Calculated properties

Task: estimate the DFT (r2SCAN) result for LaAg2Au2 (I4/mmm).
Answer: average Bader charge of La 1.68 e, average Bader charge of Ag 0.01 e and average Bader charge of Au -0.84 e

Q: What does r²SCAN+rVV10 give for AuLa₃S₆ (P1̄)?
A: The average Bader charge of La is 1.94 e, the average Bader charge of Au is 0.42 e and the average Bader charge of S is -1.04 e.